crystal	system	functional	remark	net Bader charge of the reacting O atom at the TS [e]	net Bader charge of the reacting Si atom at the TS [e]	net Bader charge of the reacting Mo atom at the TS [e]	net Bader charge of the reacting Cl atom at the TS [e]
amorphous SiO2 with 4.1 OH per nm²	reaction O-[C4H12NSi]* + MoCl5 → O-MoCl4* + [C4H12NSi]Cl at a full inhibitor layer of bis(dimethylamino)dimethylsilane (bound by SiMe2(NMe2)2 + H* → SiC4H12N* + C2H7N; 2.1 per nm²), 1.45 nm² cell	r²SCAN+rVV10	one patch of a glass that a learned potential made; the slab has a lower form	-1.57	3.00	1.96	-0.69